Simulation summary

- SiH3 adsorbed on Rh(111) precovered with 2.5 Me-amd per nm², 1.57 nm² cell, Me-amd: N,N'-dimethylacetamidinate: rev-vdW-DF2 (remark: a bond is so stretched that an adsorbate may be little more than its pieces) net charge of the adsorbed species by Bader analysis 0.60 e, adsorption-induced work function shift Δφ 0.01 eV, highest unscaled harmonic adsorbate frequency ω_max 2043 cm⁻¹